Computed values

At the DFT-PBEsol level, a neutral Kr interstitial in BaCa (space group R-3m) (32-atom cell) shows a DOS near E_F (about ±0.4 eV) of 1.436 states/eV per atom.
According to r2SCAN+SOC, the (010) surface of TiRh2 (space group Cmmm) (11.8 Å film) has a DOS near E_F (about ±0.2 eV) of 0.820 states/eV per atom.
At the DFT (LDA) level, V substituting for Cr (site 1 of 2) in Mo2Cr2CN3 (space group P3m1) (12.5% V) shows a DOS near E_F (about ±0.4 eV) of 0.459 states/eV per atom.
According to LAK, the InAl2P2Sb(100) surface (space group I-4m2, No. 119) (8.2 Å slab) has a theoretical smallest direct gap of 1.721 eV.
At the HISS level, VNi6In (space group P4/mmm, No. 123) (remark: doubtful: the average over energy may be far from the value at the Fermi level itself, and can even change the other way) shows a DOS near E_F (about ±0.4 eV) of 0.246 states/eV per atom.
According to MACE-MPA-0 (machine-learned potential), Au_{Sn} in Ti3Sn (space group Pm-3m, No. 221) (1 in every 8 substituted) has a ΔE_sub of 0.26 eV.
According to hybrid DFT (HSE06), the La3RhNi2Sn3(10-10) surface (space group P-62m, No. 189) (6.4 Å slab) has a theoretical E_gap of 0.00 eV.
According to DFT (LDA), the Li2ZnSi(110) surface (space group F-43m, No. 216) (4.2 Å slab) (remark: doubtful: it includes the strain energy of another functional's geometry) has a surface energy of 0.85 J m-2.
According to hybrid DFT (HSE06), Cl_{Se} (next to 1 Mg, 3 Pb and 2 Sn) in MgPb2SnSe4 (space group P-1, No. 2) (1 in every 16 substituted) (remark: doubtful: it includes the strain energy of another functional's geometry) has a ΔE_sub of 0.19 eV.
At the rev-vdW-DF2 level, In2Ga2Te3S3 (space group Cm) shows a strong optical absorption onset E_onset at 10 μm⁻¹ of 1.548 eV, a R(589 nm) of 36.23 %, a real refractive index (589 nm) of 3.738, an extinction coefficient at 589 nm of 1.000 and a real refractive index (193 nm) of 1.411.
According to WC, Cr_{W} in HfWRuC (space group P-6m2, No. 187) (1 in every 8 substituted) has a DOS near E_F (about ±0.4 eV) of 0.583 states/eV per atom.
According to DFT (LDA), V_{Te}× (3-fold site) in a sheet of Sb2Te5 (35-site supercell) has an ionisation energy of 4.79 eV.